Calculated properties

With HSE06 ΔSCF on r2SCAN+rVV10 geometries, we obtain for a surface Hf atom (bonded to 5 O, and to 2 O of the adsorbate; 0.9 Å below the adsorbate-free surface's top heavy atom; one of 2 alike) beside reacted O3 (split into O2 (on Hf) and O (on Hf and O)) on bare monoclinic HfO2(001) (coverage 0.95 per nm²) (remark: its lab check passed, but had no case like this; the surface is metastable, as it has a lower form; other products may be lower; less sure for a transition metal in a compound) a binding energy offset of the hafnium 4f7/2 photoemission peak from the substrate's own peak of 0.07 eV.